Computed values

HSE06 hybrid DFT gives carbon on the oxygen site (C_O) in hafnium oxide (space group Pca2₁, orthorhombic) (charge +3, spin 1/2, on the O site with 4 Hf at a mean 2.18 Å, about C1 symmetry, nucleus: Hf with 6 O at 2.02 to 2.32 Å and 1 C at 2.25 Å, 2.25 Å from the atom with the most spin) (remark: the electron may be partly the host's own; the isotropic part lacks core polarization) a ¹⁷⁷Hf A-tensor eigenvalue of smallest magnitude of 41.0 MHz, an intermediate-magnitude principal value of the ¹⁷⁷Hf hyperfine tensor of 43.2 MHz and a largest-magnitude principal value of the ¹⁷⁷Hf hyperfine tensor of 75.1 MHz.
HSE06 hybrid DFT predicts that an oxygen–silicon divacancy (Vac_O–Vac_Si) in hafnium silicate (space group I4₁/amd, tetragonal) (charge -1, spin 1/2, about C1 symmetry, nucleus: Hf with 8 O at 1.99 to 2.41 Å, 2.13 Å from the atom with the most spin) (remark: this charge is never the stable one; the isotropic part lacks core polarization) has a ¹⁷⁷Hf A-tensor eigenvalue of smallest magnitude of -0.90 MHz, an intermediate-magnitude principal value of the ¹⁷⁷Hf hyperfine tensor of -1.72 MHz and a largest-magnitude principal value of the ¹⁷⁷Hf hyperfine tensor of 3.21 MHz.